DFT results

Compound & Case & Functional & Result \\
\hline
the transition state of the gas-phase reaction Si(OCH3)3(CH2CH2CH3) + Si(OH)3(Si(OH)3) → Si(OCH3)2(Si(OH)3)(CH2CH2CH3) + Si(OH)3(OCH3) & singlet path; second reactant: a molecular model of an oxygen vacancy, which is an Si-Si bond; surface modeled: silica & ωB97X-D3(BJ) & interatomic distance R(Si-O) of the cleaving bond 1.75 Å; Mayer bond order of the breaking Si–O bond 0.77; length of the breaking Si–Si bond 2.80 Å; MBO(Si–Si) for the bond being broken 0.47; forming Si–Si bond length 2.78 Å; Mayer bond order (MBO) of the Si–Si bond being formed 0.49 \\
first intermediate in the aqueous cleavage of the Si-O bond of Si(OH)3-OSiF3 (a cluster model of SiO2) by water (helped by H3PO4) & 3 further explicit waters, etchant at 1 mol/L, associative path; at this point: adduct & B3LYP-D4/C-PCM & r(Si–O_leaving) 1.729 Å \\
first intermediate in the cleavage of the Si–O bond of the SiO2 cluster model SiF3-OSiH3 by NH3 in aqueous solution & 3 further explicit waters, etchant at 1 mol/L, associative path; at this point: adduct & B3LYP-D4/C-PCM & r(Si–O_leaving) 1.639 Å \\
fourth transition state in the aqueous cleavage of the Si-O bond of Si(OSiH3)3-OH (a cluster model of SiO2) by HF with H3PO4 & 3 further explicit waters, etchant at 1 mol/L, its parts already together, associative path; at this point: Si-O breaks & B3LYP-D4/C-PCM & r(Si–O_leaving) 2.241 Å; modulus of the imaginary frequency ω_i 105 cm⁻¹ \\